G0W0 from r2SCAN predicts that monoclinic Na2MgNb4O8 [No. 10] has a minimum vertical gap from one-shot GW before the excitonic correction of 2.43 eV. G0W0 from r2SCAN gives CaO2 [Pa-3] (gap: G0W0) a minimum vertical gap from one-shot GW before the excitonic correction of 7.15 eV. G0W0 from r2SCAN predicts that monoclinic molybdic oxide [No. 8] (gap: G0W0) has a minimum vertical gap from one-shot GW before the excitonic correction of 4.30 eV.